## La3ScO (R-3m), N substituting for O, 1 in 7
GGA-PBEsol results
energy of substitution: 3.08 eV

## RbMnVBr6 (#149)
HSE06 results
largest atomic spin magnetic moment: 4.560 Bohr magnetons

## SrMgAl3 (#119), neutral V(Al) (4-fold site), pure-element reservoirs, 45-atom supercell
HSE06 results
remark: doubtful: it includes the strain energy of another functional's geometry
defect formation energy: 2.17 eV

## CaPdBi(110) surface (#216), slab thickness = 11.8 Å
vdW-DF-cx results
remark: doubtful: it includes the strain energy of another functional's geometry
E_surf: 0.87 J/m2

## BiInSb2Te6 (Pm), sheet, 1 layer
rev-vdW-DF2 results
calculated E_gap: 0.23 eV

## GaIn4AsPSb3 (#6)
GGA-PBEsol results
ΔH_mix relative to GaIn4As2Sb3 (R3m) and GaIn4P2Sb3 (R3m): -0.281 meV per atom

## In3Si3PTe8 (#12), far configuration
MACE-MPA-0+D3(BJ) (machine-learned potential) results
pair binding energy (negative = bound): -0.004 eV

## Ti4ZnGeC2 (P-6m2), (11-20) surface, 6.1 Å film
LDA results
remark: doubtful: it includes the strain energy of another functional's geometry
E_surf: 2.56 J/m2

## SrCaIr2Si2 (#99)
HSE06 results
D(E) averaged from about 0.4 eV below to about 0.4 eV above EF: 0.384 states/eV per atom

## In3Al4P6As (#8), neutral V(In) (site 3 of 3), pure-element reservoirs, 42-atom supercell
GGA-PBEsol results
remark: doubtful
defect formation energy: 4.15 eV

## LaYAgZn (#216), Ni(Ag), on 1 of 8 sublattice sites
GGA-PBEsol results
energy of substitution: 0.01 eV

## Mn2ZnC (#160)
r²SCAN results
remark: doubtful
ΔHf: -0.10 eV atom⁻¹